Simulation summary

transition-state theory on r2SCAN+rVV10 (no better than guessing on published processes) gives the initial uptake of dimethylbis(methylcyclopentadienyl)hafnium with no inhibitor on native tungsten oxide, modeled as amorphous WO3 with 4.1 OH groups per nm², relative to amorphous SiO2 with 4.1 OH groups per nm² (10 Pa precursor partial pressure) (remark: this method missed its lab check on sticking probabilities; first steps on ideal surfaces, not a film's selectivity; one patch of a glass that a learned potential made; the slab has a lower form; this approach missed its lab check on selectivity) a log₁₀(r(oxidised W)/r(SiO2)), T = 150 °C of 0.7, a log₁₀(r(oxidised W)/r(SiO2)), T = 250 °C of 1.6 and a log₁₀(r(oxidised W)/r(SiO2)), T = 350 °C of 1.9.